Computed values

orthorhombic (H$_{3}$O)SO$_{3}$Cl [#62] was studied in r2SCAN+rVV10 shifted to the HSE06 gap, where its refractive index at long wavelengths equals 1.60, its electronic permittivity equals 2.56, its refractive index at 589 nm equals 1.61, its birefringence at long wavelengths equals 0.047, its birefringence at 589 nm equals 0.053 and its Abbe number equals 59. monoclinic SrCoNbO$_{5}$ [#15] was studied in r2SCAN+U shifted to the HSE06 gap, where its refractive index at long wavelengths equals 2.14, its electronic permittivity equals 4.59, its refractive index at 589 nm equals 2.25, its birefringence at long wavelengths equals 0.077, its birefringence at 589 nm equals 0.104 and its Abbe number equals 13. tetragonal LuCm(PO$_{4}$)$_{2}$ [#119] was studied in r2SCAN shifted to the HSE06 gap, where its refractive index at long wavelengths equals 1.76, its electronic permittivity equals 3.12, its refractive index at 589 nm equals 1.78, its birefringence at long wavelengths equals 0.065, its birefringence at 589 nm equals 0.067 and its Abbe number equals 73. Within r2SCAN shifted to the HSE06 gap, monoclinic K2LaPrO4 [P2/m, no. 10] is found to have a refractive index at long wavelengths of 1.84, an electronic permittivity of 3.39, a refractive index at 589 nm of 1.87, a birefringence at long wavelengths of 0.094, a birefringence at 589 nm of 0.103 and a Abbe number of 36. UOBr3 [P42/mnm] was studied in r2SCAN+rVV10 shifted to the HSE06 gap, where its refractive index at long wavelengths equals 2.04, its electronic permittivity equals 4.16, its refractive index at 589 nm equals 2.14, its birefringence at long wavelengths equals 0.166, its birefringence at 589 nm equals 0.224 and its onset of direct absorption at 1 per μm equals 3.12 eV. Within r2SCAN+rVV10 shifted to the HSE06 gap, triclinic C$_{9}$H$_{12}$N$_{4}$O$_{4}$S [#2] is found to have a refractive index at long wavelengths of 1.74, an electronic permittivity of 3.04, a refractive index at 589 nm of 1.79, a birefringence at long wavelengths of 0.369, a birefringence at 589 nm of 0.420 and a Abbe number of 20. triclinic C$_{10}$H$_{14}$Cl$_{2}$N$_{8}$O$_{3}$ [#2] was studied in r2SCAN+rVV10 shifted to the HSE06 gap, where its refractive index at long wavelengths equals 1.72, its electronic permittivity equals 2.94, its refractive index at 589 nm equals 1.75, its birefringence at long wavelengths equals 0.404, its birefringence at 589 nm equals 0.447 and its Abbe number equals 29. Within r2SCAN+U shifted to the HSE06 gap, NiGa2O4 [Imma] is found to have a refractive index at long wavelengths of 1.93, an electronic permittivity of 3.72, a refractive index at 589 nm of 1.97, a birefringence at long wavelengths of 0.019, a birefringence at 589 nm of 0.025 and a Abbe number of 34. triclinic C$_{38}$H$_{30}$N$_{2}$O$_{2}$ [#2] was studied in r2SCAN+rVV10 shifted to the HSE06 gap, where its refractive index at long wavelengths equals 1.85, its electronic permittivity equals 3.43, its refractive index at 589 nm equals 1.95, its birefringence at long wavelengths equals 0.253, its birefringence at 589 nm equals 0.386 and its Abbe number equals 8.3. Within r2SCAN+U shifted to the HSE06 gap, trigonal KCaMoF$_{6}$ [#163] is found to have a refractive index at long wavelengths of 1.46, an electronic permittivity of 2.13, a refractive index at 589 nm of 1.47, a birefringence at long wavelengths of 0.029, a birefringence at 589 nm of 0.031 and a Abbe number of 66. triclinic LiFeV(P$_{2}$O$_{7}$)$_{2}$ [#1] was studied in r2SCAN+U shifted to the HSE06 gap, where its refractive index at long wavelengths equals 1.74, its electronic permittivity equals 3.04, its refractive index at 589 nm equals 1.79, its birefringence at long wavelengths equals 0.097, its birefringence at 589 nm equals 0.115 and its Abbe number equals 20. Within r2SCAN+rVV10 shifted to the HSE06 gap, triclinic C$_{18}$H$_{16}$N$_{2}$ [#2] is found to have a refractive index at long wavelengths of 1.94, an electronic permittivity of 3.78, a refractive index at 589 nm of 2.09, a birefringence at long wavelengths of 0.670, a birefringence at 589 nm of 0.905 and a Abbe number of 6.4. Within r2SCAN+U+rVV10 shifted to the HSE06 gap, triclinic KHg$_{2}$MnCl$_{8}$ [#2] is found to have a refractive index at long wavelengths of 1.98, an electronic permittivity of 3.90, a refractive index at 589 nm of 2.11, a birefringence at long wavelengths of 0.186, a birefringence at 589 nm of 0.276 and an onset of direct absorption at 1 per μm of 2.34 eV. Within r2SCAN+rVV10 shifted to the HSE06 gap, triclinic C$_{22}$H$_{10}$N$_{8}$PtS$_{8}$ [#2] is found to have a refractive index at long wavelengths of 2.49, an electronic permittivity of 6.18, a refractive index at 589 nm of 3.30, a birefringence at long wavelengths of 0.419, a birefringence at 589 nm of 2.452 and an onset of direct absorption at 1 per μm of 0.88 eV. Within r2SCAN shifted to the HSE06 gap, triclinic Cu$_{4}$P$_{3}$Se$_{4}$ [#2] is found to have a refractive index at long wavelengths of 3.03, an electronic permittivity of 9.18, a refractive index at 589 nm of 3.67, a birefringence at long wavelengths of 0.326, a birefringence at 589 nm of 0.460 and an onset of direct absorption at 1 per μm of 1.98 eV. Within r2SCAN shifted to the HSE06 gap, monoclinic Li$_{4}$Ca$_{2}$MgSi$_{2}$N$_{6}$ [#12] is found to have a refractive index at long wavelengths of 2.05, an electronic permittivity of 4.21, a refractive index at 589 nm of 2.10, a birefringence at long wavelengths of 0.049, a birefringence at 589 nm of 0.052 and a Abbe number of 30.